DFT results

## spinel magnesium gallium oxide (No. 227)
GGA-PBE results
hole effective mass (harmonic mean over directions): 1.486 m_e